Simulation summary

Formula  Space group  Theory  Result
BaIn4Ga3  P4/mmm, tetragonal  r²SCAN  states at the Fermi level per eV per atom of its element (Ba 5d) 0.21; states at the Fermi level per eV per atom of its element (In 5s) 0.075; states at the Fermi level per eV per atom of its element (In 5p) 0.18; states at the Fermi level per eV per atom of its element (Ga 4s) 0.045; states at the Fermi level per eV per atom of its element (Ga 4p) 0.20
GdIrGe  Pnma, orthorhombic  r²SCAN  states at the Fermi level per eV per atom of its element (Gd 5d) 0.41; states at the Fermi level per eV per atom of its element (Gd 4f) 0.029; states at the Fermi level per eV per atom of its element (Ir 5d) 0.36; states at the Fermi level per eV per atom of its element (Ge 4s) 0.031; states at the Fermi level per eV per atom of its element (Ge 4p) 0.25
FeCo  Fd-3m, cubic  r²SCAN  states at the Fermi level per eV per atom of its element (Fe 3d) 0.44; states at the Fermi level per eV per atom of its element (Co 3d) 0.64
BaPdGe2  Pmmn, orthorhombic  r²SCAN  states at the Fermi level per eV per atom of its element (Ba 5d) 0.30; states at the Fermi level per eV per atom of its element (Pd 4d) 0.19; states at the Fermi level per eV per atom of its element (Ge 4s) 0.016; states at the Fermi level per eV per atom of its element (Ge 4p) 0.30